| Crystal | Space group | System | Theory | Remark | Result |
|---|---|---|---|---|---|
| W2NiCuAl4 | P4/mmm | biaxially strained by +1.6% in the (001) plane | DFT-PBE | - | DOS within ~0.2 eV of EF 0.681 states/eV per atom |
| TiW | Pm-3m | - | DFT-PBE | - | DOS within ~0.2 eV of EF 1.677 states/eV per atom; average Fermi velocity 4.443 10⁵ m/s |
| Al3In2N3Sb2 | Cm | - | DFT-PBE | - | DOS within ~0.2 eV of EF 0.252 states/eV per atom |
| HfSnSe4 | P4/mmm | under 4 GPa | DFT (LDA) | - | DOS within ~0.2 eV of EF 0.535 states/eV per atom |
| ordered Sn0.5Ge0.5Se2 | P2/m | uniaxial strain ε = -1% along [001] | DFT (LDA) | doubtful | DOS within ~0.2 eV of EF 0.154 states/eV per atom |
| ScBN2 | C2/m | - | rVV10 | - | DOS within ~0.2 eV of EF 0.127 states/eV per atom |
| HfZrTiN3 | P3m1 | biaxially strained by -3% in the (0001) plane | MS2 | doubtful: the k-mesh, or the interpolation on it, may be too coarse | DOS within ~0.2 eV of EF 0.323 states/eV per atom |
| PbPt2O3 | Cmmm | - | WC | - | DOS within ~0.2 eV of EF 0.479 states/eV per atom |